DFT results

An O atom (bonded to 2 In and 2 Ga; 3.76 Å from the defect) at interstitial H (charge +1; as a hydroxyl; nearest metals Ga at 2.4 Å, Ga at 2.6 Å, In at 2.7 Å, In at 2.8 Å and In at 2.8 Å) in glassy InGaZnO₄ was studied in LAK on r²SCAN geometries (remark: such values missed their lab check; a learned potential made the glass), where its nuclear quadrupole coupling constant C_Q of ¹⁷O equals -2.36 MHz. Within r2SCAN, an O atom (bonded to 3 In at 2.06 to 2.14 Å) in amorphous In-Ga-O with In:Ga = 3:1 (sample 3, generated by quenching, no defect introduced) (remark: such values missed their lab check; a learned potential made the glass) is found to have a nuclear quadrupole coupling constant C_Q of ¹⁷O of 3.73 MHz and a quadrupolar asymmetry of 0.62.